reaction Ru(PhEt)(chd)* → Ru(cyclo[CH2CHCHCHCHCH])(PhEt)* + H* on Ru(10-15) precovered with 5.9 CO per nm², 1.69 nm² cell, PhEt: ethylbenzene, chd: 1,3-cyclohexadiene; optB88-vdW//rev-vdW-DF2 (remark: the same calculation in rev-vdW-DF2 missed its lab check on clean surfaces' barriers); ETS relative to the gas-phase reactant -3.73 eV; transition-state energy relative to that on the clean surface, both referenced to the gas phase 1.33 eV